First-principles data

Formula, System, Functional, Remark, 0 K bond dissociation energy [eV]
gas-phase dissociation GeMe3Cl → GeMe3 + Cl, -, CCSD(T)//ωB97X-D3(BJ), not checked against measurements, 4.50
gas-phase dissociation Ti(NH2)3(NMe2) → Ti(NH2)2(NMe2) + NH2, -, ωB97M-V//ωB97X-D3(BJ), not checked against measurements, 3.58
gas-phase dissociation Mo(NMe2)2 → Mo(NMe2) + NMe2, -, ωB97M-V//ωB97X-D3(BJ), not checked against measurements, 3.12
gas-phase dissociation HfMeCl3 → HfMeCl2 + Cl, -, CCSD(T)//ωB97X-D3(BJ), not checked against measurements, 5.40
HfF(OH)₃ → HfF(OH)₂ + OH (gas phase), -, PBE0-D3(BJ)//ωB97X-D3(BJ), not checked against measurements, 5.52
symmetric cleavage of the isolated [InH₃]2 dimer into two neutral InH₃ units, -, PBE0-D3(BJ)//ωB97X-D3(BJ), not checked against measurements, 0.97
the gas-phase dissociation Os(OH)2 → Os(OH) + OH, -, r2SCAN-D4//ωB97X-D3(BJ), not checked against measurements; a ground state's spin is unsure, 4.36
the gas-phase dissociation SiHF2I → SiF2I + H, -, PBE0-D3(BJ)//ωB97X-D3(BJ), not checked against measurements, 3.75
the gas-phase dissociation Ti(NH2)(NMe2)2 → Ti(NMe2)2 + NH2, -, B2GP-PLYP-D3(BJ)//ωB97X-D3(BJ), not checked against measurements, 4.13
the gas-phase dissociation C2H5Br → C2H5 + Br, parent molecule: bromoethane, CCSD(T)//ωB97X-D3(BJ), not checked against measurements, 2.94
reaction GeBr₂I(g) → GeBr₂(g) + I(g), -, B2GP-PLYP-D3(BJ)//ωB97X-D3(BJ), not checked against measurements, 0.94
reaction PtF₃(g) → PtF₂(g) + F(g), -, ωB97M-V//ωB97X-D3(BJ), not checked against measurements, 2.28
reaction TaOI₂(g) → TaOI(g) + I(g), -, PBE0-D3(BJ)//ωB97X-D3(BJ), "not checked against measurements; includes a large, rough spin-orbit shift; a ground state's spin is unsure", 3.77
homolytic cleavage of the Co–H bond in gaseous CoH, -, ωB97M-V//ωB97X-D3(BJ), not checked against measurements; the double hybrid and the other functionals disagree, 2.83
gas-phase dissociation GaMe2(NH2) → GaMe(NH2) + CH3, -, PBE0-D3(BJ)//ωB97X-D3(BJ), not checked against measurements, 3.18
gas-phase dissociation HfCpMe2 → HfCpMe + CH3, -, B2GP-PLYP-D3(BJ)//ωB97X-D3(BJ), not checked against measurements, 3.13